Simulation summary

Q: What does PET-OMat-S (machine-learned potential) give for BeCd₂SSe₂ (Imm2)?
A: The GH is 22.66 GPa, the Hill-averaged Young's modulus is 59.68 GPa, the Poisson's ratio (Hill) is 0.317, the longitudinal acoustic velocity (polycrystalline average) is 4.138 km s⁻¹, the aggregate shear-wave velocity VS is 2.142 km s⁻¹ and the Debye characteristic temperature from elastic data is 248.3 K.

Q: What does PET-OMat-S+D3(BJ) (machine-learned potential) give for In₂Sb₂S₃Te₃ (Cm)?
A: The GH is 16.62 GPa and the Hill-averaged Young's modulus is 42.53 GPa.

Q: What does DFT-PBE give for InAlN₂ (R3̄m)?
A: The GH is 122.5 GPa, the Hill-averaged Young's modulus is 304.8 GPa, the elastic stiffness constant C11 is 380.3 GPa, the elastic stiffness constant C12 is 127.8 GPa, the elastic stiffness constant C13 is 81.17 GPa and the elastic stiffness constant C33 is 443.8 GPa.

Q: What does PET-OMat-S+D3(BJ) (machine-learned potential) give for InAlAsSb (Pm)?
A: The GH is 25.65 GPa, the Hill-averaged Young's modulus is 66.30 GPa, the Poisson's ratio (Hill) is 0.292, the Vickers hardness (empirical model) is 3.873 GPa, the longitudinal acoustic velocity (polycrystalline average) is 4.220 km s⁻¹ and the aggregate shear-wave velocity VS is 2.286 km s⁻¹.

Q: What does PET-OMat-S (machine-learned potential) give for B₄N₃P (Cm)?
A: The GH is 235.7 GPa, the Hill-averaged Young's modulus is 549.4 GPa, the Poisson's ratio (Hill) is 0.166, the Vickers hardness (empirical model) is 35.59 GPa, the longitudinal acoustic velocity (polycrystalline average) is 13.34 km s⁻¹ and the aggregate shear-wave velocity VS is 8.444 km s⁻¹.

Q: What does MACE-MPA-0+D3(BJ) (machine-learned potential) give for HfZrSiGeO₈ (I4̄m2)?
A: The GH is 87.63 GPa, the Hill-averaged Young's modulus is 230.7 GPa, the elastic stiffness constant C11 is 367.1 GPa, the elastic stiffness constant C12 is 77.22 GPa, the elastic stiffness constant C13 is 143.6 GPa and the elastic stiffness constant C33 is 451.2 GPa.

Q: What does MACE-MPA-0+D3(BJ) (machine-learned potential) give for Cs₂Pb₂Br₅Cl (I4/mmm)?
A: The GH is 8.89 GPa, the Hill-averaged Young's modulus is 23.51 GPa, the Γ-point frequency of the computational cell's topmost phonon branch is 205.8 1/cm, the Poisson's ratio (Hill) is 0.322, the longitudinal acoustic velocity (polycrystalline average) is 2.740 km s⁻¹ and the aggregate shear-wave velocity VS is 1.404 km s⁻¹.

Task: estimate the DFT-PBE result for Cs4HFI2 (Cmmm).
Answer: GH 4.65 GPa, Hill-averaged Young's modulus 11.93 GPa and Γ-point frequency of the computational cell's topmost phonon branch 610.4 1/cm

Q: What does SevenNet-0 (machine-learned potential) give for YHfNi₄ (F4̄3m)?
A: The GH is 37.17 GPa, the Hill-averaged Young's modulus is 103.2 GPa, the Γ-point frequency of the computational cell's topmost phonon branch is 282.2 1/cm, the HfNi₂–YNi₂ mixing energy (Fd3̄m endmembers as reference) is 48.40 meV/atom, the Poisson's ratio (Hill) is 0.389 and the longitudinal acoustic velocity (polycrystalline average) is 4.609 km s⁻¹.

Task: estimate the PET-OMAD-S (machine-learned potential) result for In₂Ga₄Al₆As₃P₉ (P1).
Answer: GH 38.09 GPa, Hill-averaged Young's modulus 97.51 GPa, Γ-point frequency of the computational cell's topmost phonon branch 434.6 1/cm, InGa₂Al₃As₆–InGa₂Al₃P₆ mixing energy (P1 endmembers as reference) 3.352 meV/atom, Poisson's ratio (Hill) 0.280 and Vickers hardness (empirical model) 5.751 GPa

Task: estimate the MACE-MPA-0 (machine-learned potential) result for zinc orthostannate (Zn₂SnO₄) (Pbam).
Answer: GH 57.01 GPa and Hill-averaged Young's modulus 151.6 GPa

Task: estimate the SevenNet-l3i5 (machine-learned potential) result for In₂Ga₂PSb₃ (R3m).
Answer: GH 15.63 GPa, Hill-averaged Young's modulus 41.04 GPa, elastic stiffness constant C11 56.40 GPa, elastic stiffness constant C12 26.80 GPa, elastic stiffness constant C13 24.26 GPa and elastic stiffness constant C33 66.35 GPa

Q: What does GFN1-xTB (tight binding) give for Ga₄As₃P (P4̄3m)?
A: The GH is 29.40 GPa, the Hill-averaged Young's modulus is 75.93 GPa, the GaAs–GaP mixing energy (F4̄3m endmembers as reference) is -14.63 meV/atom, the Poisson's ratio (Hill) is 0.291, the Vickers hardness (empirical model) is 4.439 GPa and the longitudinal acoustic velocity (polycrystalline average) is 4.610 km s⁻¹.

Task: estimate the PET-OMAD-S (machine-learned potential) result for ZnInGaTe₄ (I4̄).
Answer: GH 19.35 GPa, Hill-averaged Young's modulus 49.14 GPa, elastic stiffness constant C11 54.37 GPa, elastic stiffness constant C12 31.50 GPa, elastic stiffness constant C13 25.49 GPa and elastic stiffness constant C33 48.15 GPa

Task: estimate the Stillinger-Weber (force field) result for Cd₃Hg₂S₄Se (R3m).
Answer: GH 31.91 GPa, Hill-averaged Young's modulus 81.67 GPa, elastic stiffness constant C11 108.0 GPa, elastic stiffness constant C12 40.53 GPa, elastic stiffness constant C13 37.02 GPa and elastic stiffness constant C33 110.8 GPa

Q: What does PET-MAD-S 1.6 (machine-learned potential) give for PtCuAl3 (P3m1)?
A: The GH is 80.71 GPa, the Hill-averaged Young's modulus is 199.3 GPa, the elastic stiffness constant C11 is 227.6 GPa, the elastic stiffness constant C12 is 71.82 GPa, the elastic stiffness constant C13 is 55.95 GPa and the elastic stiffness constant C33 is 309.0 GPa.